Q: What does PBEsol give for the band of the skeletal bend at C bonded to three C and Pt (mixed with the skeletal bend at CH bonded to two C and Pt; the higher in wavenumber of 2 such; one mode per cell) at the reacting site after the step Pt(MeCp)Me3 → Pt(MeCp)Me2* + Me* on Ru(0001) with 0.25 ML of O in hcp hollows, (2×2) (1.0 nm² cell) (remark: such values missed their lab check in r2SCAN+rVV10; the product may have lower forms)?
A: The harmonic frequency is 547 cm⁻¹.

Task: estimate the r²SCAN+rVV10//rev-vdW-DF2 result for the reaction Al(C2H5)3* → Al(C2H5)2* + C2H5* on Al/Ni-terminated NiAl(110) precovered with 1.2 iPr-amd per nm² (1.64 nm² cell, iPr-amd: N,N'-diisopropylacetamidinate) (remark: the same calculation in rev-vdW-DF2 missed its lab check on clean surfaces' barriers; the layer rearranges into a higher form than its reference, and a lower one may exist; an earlier saddle may be higher).
Answer: activation energy from the adsorbed reactant 0.22 eV

Task: estimate the HSE06 result for the C-S pair (C_B–S_N) in boron nitride (BN) in #216 (charge +1, spin 1/2, about C3v symmetry, nucleus: B with 3 N at 1.53 to 1.54 Å and 1 S at 1.77 Å, 3.08 Å from the atom with the most spin, mean of 3 alike) (remark: in a test radical the isotropic part was over 25% off the all-electron value).
Answer: ¹¹B Fermi contact term A_iso -6.75 MHz and ¹¹B anisotropic hyperfine constant b (A∥ = a + 2b) -0.47 MHz

Task: estimate the PBE0-D3(BJ) on r²SCAN+rVV10 geometries result for the reaction Se-Se + HBr → Se-Br + H-Se of one molecule with one Se-Se bond in amorphous phase of GeSe₂ (at one 2.35 Å bond picked as typical, with the attacked Se bonded to 1 Se and 1 Ge, and the leaving Se to 1 Se and 1 Ge at an angle of 91° to the bond) (remark: barely checked against measurements; a learned potential made the glass; probably about 0.2 eV too low, to judge by coupled cluster on molecules; includes a lasting rearrangement of the glass).
Answer: ΔE‡ (relative to the separated gas molecule and glass) 1.06 eV

Task: estimate the r²SCAN+rVV10 result for the band of the rock of CH3 bonded to O (mixed with the O-C stretch of CH3 bonded to O; 2 modes per cell) at the reacting site after the step Si-H* + Hf(MeCp)2Me(OMe) → Si-Hf(MeCp)2(OMe)* + CH4 on dimerized Si(100) slab (2×1 reconstruction, one terminal H per dimer atom) (1.2 nm² cell) (remark: the product may have lower forms).
Answer: lowest harmonic frequency in the band 1170 cm⁻¹ and harmonic wavenumber of the highest mode in the band 1180 cm⁻¹

Q: What does rev-vdW-DF2 give for the dissociation of adsorbed Ir(CH₂CHCH₂)₃ into adsorbed Ir(CH₂CHCH₂)₂(CH₂CCH₂) and H on O-precovered Ir(111) (5.0 O atoms per nm²) (1.61 nm² cell)?
A: The carbon-hydrogen distance in the activated complex (bond being broken) is 1.70 Å, the modulus of the imaginary harmonic frequency of the transition structure on a rigid slab is 258 cm⁻¹, the q_Bader(ads) at the TS is 0.27 e and the ZPE correction to Ea,fwd is -0.13 eV.

Q: What does r²SCAN+rVV10 give for a shorted capacitor of tetragonal (P4mm) PbZr0.5Ti0.5O3 (001) between Rh(001) electrodes (16 cation planes thick, ending in (Zr,Ti)O2 below and PbO above, ordered alloy, fcc Rh strained to fit the film, single domain, polarized away from the top interface, at the interface that the polarization points away from) (remark: not checked against measurements; the electrode is strained by up to 6.0%; an interface reacted)?
A: The interplanar distance from the film's interfacial cation layer to the nearest electrode plane is 2.63 Å, the electrode rumpling (first atomic layer) is 0.52 Å, the Bader charge per unit area of the electrode half nearer the interface is 1.94 e/nm², the mean Bader charge q_Bader of the film's outermost O is -1.06 e and the maximum height of the film's O atoms above its outermost cation plane is 1.48 Å.

Q: What does PBEsol on HSE06 geometries give for Ge on La's site next to a vacancy of O in hexagonal La2O3 in P-3m1 (charge 0, spin 1/2, on the O site with 4 La at a mean 2.39 Å, about Cs symmetry, nucleus: La with 6 O at 2.32 to 2.84 Å, 3.91 Å from the atom with the most spin) (remark: this charge is never the stable one; the isotropic part lacks core polarization)?
A: The isotropic HFCC for lanthanum-139 is 161 MHz and the anisotropic HF constant b of ¹³⁹La (defined by A∥ = a + 2b) is 7.83 MHz.

Task: estimate the HSE06 result for Rh on Ga's site in beta-Ga2O3 in C2/m (charge +1, spin 1/2, on the Ga site with 6 O at a mean 2.00 Å, about Cs symmetry, nucleus: Rh with 6 O at 1.93 to 2.03 Å, part of the defect and with the most spin) (remark: transition-metal guests' couplings missed their lab check; the orbital term is left out, and may be large).
Answer: isotropic ¹⁰³Rh hyperfine coupling a 39.1 MHz and anisotropic ¹⁰³Rh hyperfine constant b (A∥ = a + 2b) 22.6 MHz

Q: What does r²SCAN molecular dynamics give for one impact of a neutral 50 eV Ar atom on Mo(110), with half a layer of O in threefold hollows (2×1) (incident along the normal, aimed at a point 0.1 Å from the highest atom, which is O, on a line that passes 0.10 Å from O 1.1 Å above the top and 1.65 Å from Mo at the top, slab at 0 K, depths below the host's highest atom, negative above it) (remark: one trajectory, not a mean)?
A: The projectile kinetic energy at 0.8 fs is 50.02 eV, the projectile kinetic energy at 5 fs is 49.86 eV, the projectile kinetic energy at 9.2 fs is 48.19 eV, the projectile kinetic energy at 13.6 fs is 39.23 eV, the projectile kinetic energy at 17.7 fs is 23.09 eV and the projectile kinetic energy at 20 fs is 13.35 eV.

Q: What does rev-vdW-DF2 give for SiH₃CH₃ adsorbed on Si-terminated Mo₃Si(110) precovered with 17.0 O per nm² (1.35 nm² cell) (remark: the surface itself rearranges; the layer rearranges into a lower form than its reference; it may split as it lands; the layer has a lower arrangement that the search missed; the search may have missed a lower arrangement of the layer; may include a further rebuilding of the surface)?
A: The net Bader charge of the adsorbate is 0.10 e, the adsorption-induced work function change is -1.20 eV and the maximum harmonic vibrational wavenumber of the adsorbate is 3053 cm⁻¹.

Q: What does HSE06 on r²SCAN geometries give for an O atom (bonded to 2 In, 1 Ga and 1 Zn; 2.86 Å from the defect) at interstitial H (charge +1; as a hydroxyl; nearest metals Zn at 2.4 Å, Ga at 2.4 Å, In at 2.4 Å, Zn at 2.6 Å and In at 2.7 Å) in non-crystalline In–Ga–Zn oxide with [In]:[Ga]:[Zn] = 2:1:3 (remark: such values missed their lab check; a learned potential made the glass; includes a lasting rearrangement of the glass)?
A: The C_Q(¹⁷O) is 3.54 MHz.

Task: estimate the r2SCAN result for a Ga atom (bonded to 4 O at 1.84 to 1.95 Å) in amorphous In-Ga-Zn oxide (In:Ga:Zn = 2:3:1) (defect-free, quenched sample 6) (remark: such values missed their lab check; a learned potential made the glass).
Answer: ⁷¹Ga QCC (C_Q) 17.4 MHz and asymmetry ηQ of the quadrupole coupling tensor 0.41

Q: What does LDA give for layered hexagonal (held flat) AlN with Mg on 25% of the cation sites and Zr on 25% of the cation sites, with the dopants filling whole columns along c (stress-free, Al24Mg12Zr12N48 cell) (remark: the same calculation in HSE06 missed its lab check)?
A: The calculated VBM–CBM gap (counting any defect levels) is 1.6 eV.

Q: What does rev-vdW-DF2 on r²SCAN+rVV10 geometries give for one Y atom on free-standing monolayer 1H-MoTe2 with O in place of one Te of the upper face (remark: the same calculation in r2SCAN+rVV10 missed its lab check; at its deepest site the atom has taken the place of one Mo, which it pushed off)?
A: The Eb at the lowest-energy site, relative to the free atom (positive = bound) is 4.24 eV and the ΔE_min (ref. adatom on pristine sheet) is -2.35 eV.

Q: What does r2SCAN give for migration of the Li interstitial in iridium(IV) oxide (IrO₂) in #136?
A: The QTAIM charge of Li in the ground-state configuration is 0.86 e, the Li magnetic moment in the lowest-energy configuration is 0 μ_B, the ΔV_rel (ground state) is 5.1 Å3 and the minimum Li-O distance in the ground state is 1.84 Å.

Task: estimate the r2SCAN result for an O atom (bonded to 1 In and 3 Zn at 1.95 to 2.16 Å) in non-crystalline In–Ga–Zn oxide with [In]:[Ga]:[Zn] = 1:3:6 (defect-free, quenched sample 5) (remark: such values missed their lab check; a learned potential made the glass).
Answer: C_Q(¹⁷O) 2.07 MHz and asymmetry ηQ of the quadrupole coupling tensor 0.73

Q: What does r²SCAN+rVV10 on rescaled r²SCAN geometries give for O trapped at a vacancy of Mo in MoP in P-6m2 (remark: not checked against measurements)?
A: The log10 of the vacancy concentration per host atom required to trap 50% of the O at 100 °C is -13.8, the log10 of the vacancy concentration per host atom required to trap 50% of the O at 400 °C is -8.1 and the log10 of the vacancy concentration per host atom required to trap 50% of the O at 800 °C is -5.5.

Task: estimate the HSE06-D3(BJ)//r²SCAN+rVV10 result for the reaction Sc(THF)* + 3 F* → Sc vacancy + ScF3(THF)(g) at a top Sc atom (originally bonded to 5 F) on ScF₃(100) surface at its five-coordinated site (1.62 nm² cell) (remark: not checked against measurements; includes a rearrangement of the surface; the vacancy's form may be peculiar to r2SCAN+rVV10).
Answer: desorption energy of the etching product 6.15 eV

Q: What does HSE06 ΔSCF give for an O atom (bonded to 2 Si at 1.62 to 1.69 Å with an angle of 140°; 3.4 Å from the defect's centre; 1.0 Å into the amorphous SiO2 from the Si/SiO2 interface at the channel's upper face) at a Si dangling bond (backed by three Si) (charge -1; 0.2 Å into the Si from the Si/SiO2 interface at the channel's upper face) in a stack of ZrO₂/SiO₂ bilayer on (001) silicon (remark: atoms' shifts narrowly missed their lab check; one small model of the interface)?
A: The ΔBE of O 1s (reference: mean line inside the a-SiO₂ on top of the channel, defect absent) is -1.18 eV.

Task: estimate the binary-encounter-Bethe (BEB) theory on G0W0 levels//ωB97X-D3(BJ) result for gaseous VH3 (name: vanadium trihydride) (remark: not checked against measurements).
Answer: total electron ionization (EI) cross-section maximum 5.75 Å² and electron energy at the peak of the ionisation cross section 68 eV

Task: estimate the HSE06 on r²SCAN geometries result for interstitial O at the As core of the 90° Shockley partial in BAs in F-43m (Burgers vector 1/6⟨112⟩, line along ⟨110⟩, glide plane (111), core structure: glide set, with the double-period reconstruction, one defect per 13.5 Å of line) (remark: the same calculation in r2SCAN missed its lab check in Si; the clean core has a lower form, which was corrected for; the core shifts or is rebuilt, so it depends on the defects' spacing; includes the potential of a charged line, which depends on the cell).
Answer: Eb to the dislocation, attraction positive, EF − E_VBM = 46% of Eg, q = -2 at the core and 0 in the bulk 2.21 eV

Task: estimate the ωB97M-V/SMD//B3LYP-D4 result for the Si(GeH₃)(OH)₂-GeH₃ cluster (model of SiGe) at the intermediate of its aqueous Si-Ge bond cleavage by water (1 further explicit water, in pure water, direct path with no adduct; at this point: with the bond broken and a new group on the center).
Answer: IAO charge on the central Si atom 1.58 e and intrinsic atomic orbital (IAO) charge of the departing germanium -0.33 e

Task: estimate the r2SCAN result for a Zn atom (bonded to 4 O; 3.89 Å from the defect) at interstitial H (charge +1; as a hydroxyl; nearest metals Zn at 2.4 Å, Zn at 2.5 Å, Ga at 2.6 Å, Zn at 2.7 Å and Ga at 3.4 Å) in a-Ga-Zn-O (cation ratio Ga:Zn = 1:2) (remark: such values missed their lab check; a learned potential made the glass; includes a lasting rearrangement of the glass).
Answer: C_Q (e²qQ/h) of ⁶⁷Zn -18.2 MHz and asymmetry ηQ of the quadrupole coupling tensor 0.37

Q: What does ωB97X-D3(BJ) give for gaseous PH3?
A: The net dipole moment is 0.72 D.

Task: estimate the r2SCAN result for an O atom (bonded to 2 In and 1 Ga at 1.81 to 2.03 Å) in a-In-Ga-O (cation ratio In:Ga = 1:1) (defect-free, quenched sample 7) (remark: such values missed their lab check; a learned potential made the glass).
Answer: C_Q(¹⁷O) 4.89 MHz and asymmetry ηQ of the quadrupole coupling tensor 0.54

Task: estimate the HSE06 on r²SCAN+rVV10 geometries result for γ-InSe (R3m) with 6.25 % of the In atoms substituted by Cd, i.e. 1.1×10²¹ Cd per cm³ (bulk layered crystal, periodic array of neutral dopants, site beside 3 Se and 1 In (in its layer's lower half, along z), at the undoped r2SCAN+rVV10 lattice, site symmetry 3m, no spin-orbit coupling) (remark: this method missed its lab check; another form is close in energy, and other methods may prefer it).
Answer: calculated carrier-induced bandgap shift at matched hole density (undoped host, uniform neutralising background) -0.054 eV, blue shift of the absorption edge of the undoped host at the same hole concentration in jellium 0.900 eV, m*h,opt of the undoped host at matched carrier density with jellium compensation 0.616 mₑ and unscreened plasma energy of the undoped host at the same hole concentration with a jellium background 1.54 eV

Q: What does HISS give for an oxygen divacancy (Vac_O–Vac_O) in alpha-quartz silicon(IV) oxide (net spin 1 μB at charge +1 and 0 μB at charge 0, in a metastable form at charge +1) (remark: one charge is never the lowest (negative U); the carrier changes its orbital on the way; from an extrapolated curve; such barriers missed their lab check, and real ones can be far lower)?
A: The classical electron trapping barrier from configuration-coordinate potential energy curves, defect charge +1 before capture is 2.29 eV and the classical hole-capture energy barrier from the crossing of the configuration-coordinate curves, initial charge 0 is 0.02 eV.

Q: What does optB88-vdW//rev-vdW-DF2 give for HCOOH* → HCO* + OH* on the Rh(111) surface with 1.3 (Cp) nm⁻² preadsorbed (1.57 nm² cell) (remark: the same calculation in rev-vdW-DF2 missed its lab check on clean surfaces' barriers)?
A: The activation energy from the adsorbed reactant is 0.26 eV and the reverse reaction barrier with respect to separately adsorbed products is 0.43 eV.

Q: What does HSE06 give for a vacancy of O next to interstitial H in monoclinic HfO2 in P21/c (on the O site with 3 Hf neighbours at a mean 2.08 Å, net spin 1 μB at charge 0 and 0 μB at charge -1, in a metastable form at charge -1) (remark: one charge is never the lowest (negative U); such values missed their lab check)?
A: The Franck–Condon energy EFC in final charge state 0, from the ground-state geometry of initial charge state -1 is 1.69 eV and the Franck–Condon energy EFC in final charge state -1, from the ground-state geometry of initial charge state 0 is 0.91 eV.

Task: estimate the ωB97M-V/C-PCM//B3LYP-D4 result for the attack of H₃PO₄(aq) that breaks the Si–N bond of SiF₃-NHSiF₃ (a cluster representing silicon nitride) (3 further explicit waters, etchant at 1 mol/L, associative path) (remark: this method missed its lab check).
Answer: G(reactant complex) − G(separated reactants) at 25 °C 32.8 kJ mol⁻¹, ΔG(separated reactants → TS1) for Si-O formation with 2 H transfers at 25 °C 39.1 kJ mol⁻¹, ΔG of the first intermediate (adduct) vs. separated reactants at 25 °C -13.5 kJ mol⁻¹, ΔG‡(TS2) with respect to the separated reactants for Si–O bond formation at 25 °C 16.9 kJ mol⁻¹, G_rel of intermediate 2 (adduct, 25 °C, reference: reactants at infinite separation) 9.9 kJ mol⁻¹ and Gibbs free energy of TS3 (H transfer) relative to the separated reactants at 25 °C 31.5 kJ mol⁻¹

Task: estimate the r²SCAN-D4/SMD//B3LYP-D4 result for Si–O bond cleavage in SiF₃-OSiH₃ (a cluster model of SiO₂) by OH⁻ in aqueous solution (no further explicit waters, etchant at 1 mol/L, associative path) (remark: this method missed its lab check; no saddle was found, so a constrained structure stands in for it; with so few waters the separated reactants lie too high, so the etchant seems too reactive).
Answer: Gibbs free energy of the first transition state (Si-O bond formation) relative to the separated reactants at 25 °C 14.8 kJ mol⁻¹